DFT-LDA predicts that an isolated sheet of Hf2Ti2S4TeSe3 (uniaxial ε = +1.5% along the shortest lattice translation) (remark: doubtful) has an electron affinity χ of 5.57 eV.